DFT results

When the tetragonal MnAl (001)/cubic VN (100) interface, coincidence cell 2 is calculated with r2SCAN+rVV10, the d$_{min}$ (film–substrate) is 1.91 Å.

When the cubic ZnFe$_2$O$_4$ (100)/cubic InP (100) interface is calculated with r2SCAN+rVV10, the d$_{min}$ (film–substrate) is 2.12 Å and the interface dipole Δ is 1.38 eV.

When the cubic Mo$_3$Ga (110)/cubic Bi$_{12}$GeO$_{20}$ (110) interface is calculated with r2SCAN+rVV10, the d$_{min}$ (film–substrate) is 1.80 Å and the interface dipole Δ is -0.244 eV.

We ran r2SCAN+rVV10 on the cubic Au (100)/cubic CaTe (100) interface, coincidence cell 2 and found that its d$_{min}$ (film–substrate) is 2.77 Å and its interface dipole Δ is 1.42 eV.

We ran r2SCAN+rVV10 on the cubic CuBr (110)/cubic InP (100) interface, coincidence cell 2 and found that its d$_{min}$ (film–substrate) is 2.14 Å.

We ran r2SCAN+rVV10 on the hexagonal MoP (10-10)/orthorhombic BaSiO$_3$ (001) interface and found that its d$_{min}$ (film–substrate) is 1.64 Å and its interface dipole Δ is 1.82 eV.

When Pm-3m TbZn(110) on P41212 MgAs4(101) is calculated with r2SCAN+rVV10, the d$_{min}$ (film–substrate) is 2.48 Å and the interface dipole Δ is -0.450 eV.

When the rhombohedral NiS (10-11)/hexagonal WSe$_2$ (0001) interface is calculated with r2SCAN+rVV10, the d$_{min}$ (film–substrate) is 3.16 Å.

When the cubic LaSe (100)/tetragonal Ba$_2$PbO$_4$ (001) interface is calculated with r2SCAN+rVV10, the d$_{min}$ (film–substrate) is 2.09 Å and the interface dipole Δ is 0.185 eV.

We ran r2SCAN+rVV10 on the monoclinic Ni$_3$Sn$_4$ (100)/trigonal SiO$_2$ (10-10) interface and found that its d$_{min}$ (film–substrate) is 2.00 Å.

We ran r2SCAN+rVV10 on the cubic NdPt$_2$ (111)/monoclinic La$_2$SiO$_5$ (010) interface and found that its d$_{min}$ (film–substrate) is 2.31 Å and its interface dipole Δ is 1.21 eV.

When the cubic LaMg (111)/cubic HfO$_2$ (111) interface is calculated with r2SCAN+rVV10, the d$_{min}$ (film–substrate) is 2.02 Å and the interface dipole Δ is -0.130 eV.

We ran r2SCAN+rVV10 on the tetragonal Mn$_2$Au (110)/rhombohedral AlF$_3$ (0001) interface and found that its d$_{min}$ (film–substrate) is 2.00 Å and its interface dipole Δ is -2.32 eV.

When the hexagonal NbN (10-10)/cubic Lu$_2$O$_3$ (110) interface is calculated with r2SCAN+rVV10, the d$_{min}$ (film–substrate) is 1.87 Å and the interface dipole Δ is 3.04 eV.

We ran r2SCAN+rVV10 on the cubic Ag (100)/orthorhombic BaGeO$_3$ (001) interface and found that its d$_{min}$ (film–substrate) is 2.36 Å and its interface dipole Δ is 1.52 eV.

We ran r2SCAN+rVV10 on the cubic Li (110)/cubic Y$_3$Al$_5$O$_{12}$ (110) interface and found that its d$_{min}$ (film–substrate) is 1.84 Å.